Simulation summary

At the optB88-vdW level, Sc3Sb2Se [#71] shows an incompressibility of 71 GPa. According to vdW-DF, ZnTiF6 [Fm-3m] has an incompressibility of 71 GPa. At the SevenNet-0 (machine-learned potential) level, TaVSi [P4/nmm] shows an incompressibility of 193 GPa. According to PET-OMat-S+D3(BJ) (machine-learned potential), Al3TeSe2 [#12] has an incompressibility of 22 GPa. At the optPBE-vdW level, Sc3In [Pm-3m] shows an incompressibility of 62 GPa. According to PET-OMAD-S (machine-learned potential), Mg2Zr4CN [#164] has an incompressibility of 83 GPa. At the PET-MAD-S 1.6 (machine-learned potential) level, Ba2WGaO6 [#225] shows an incompressibility of 158 GPa. According to PET-OMat-S (machine-learned potential), Nb4CoNi3Ge4 [#121] has an incompressibility of 184 GPa.